First-principles data

## Y2CoAl (P4/mmm, No. 123)
PBEsol results
bulk modulus B0: 77 GPa

## PdFe4Ni2 (P-1, No. 2)
r2SCAN+rVV10 results
magnetization M: 1.92 μB/atom

## NiHfAs2 (P4/nmm), (100) surface, 5.7 Å film
r2SCAN+rVV10 results
work function φ: 4.61 eV

## ordered Cd0.2Hg0.2Zn0.6Te (P1, No. 1), neutral vacancy on the Zn sublattice (V_{Zn}) (site 1 of 3), 30-atom supercell, elemental reference states
r2SCAN+SOC results
remark: doubtful: it includes the strain energy of another functional's geometry
formation enthalpy: 2.15 eV